Crystal, Space group, System, Functional, Result, experiment
2H-vanadium disulfide, -, in the TaS₂ lattice, PBE+D3(BJ), "N(E) within ~0.2 eV of E_F 0.508 states/eV per atom; degree of spin polarisation around E_F -60.77 %; largest single-site spin moment (m_max) 0.808 Bohr magnetons; Drude ħω_p (rms average over x, y and z) 1.577 eV; ab-plane unscreened plasma frequency 1.654 eV; intraband plasma frequency ω_p (E ∥ c) 1.408 eV", -
CdSiS₃, -, isolated sheet, DFT (LDA), N(E) within ~0.2 eV of E_F 0.322 states/eV per atom, -
hcp Sn, P63/mmc, started as hcp, TPSS, N(E) within ~0.2 eV of E_F 0.527 states/eV per atom; mean Fermi speed 12.20 10⁵ m/s; relative energy vs. the P63/mmc polymorph -70.68 meV/atom, -
PdMn, P4/mmm, in the NiMn lattice, DFT-PBE, N(E) within ~0.2 eV of E_F 0.641 states/eV per atom; degree of spin polarisation around E_F -56.47 %; largest single-site spin moment (m_max) 3.676 Bohr magnetons, "unstrained PdMn (CuAuI type, P4/mmm): ordered moment 4.4 μB (for Mn, 298 K, neutron diffraction)"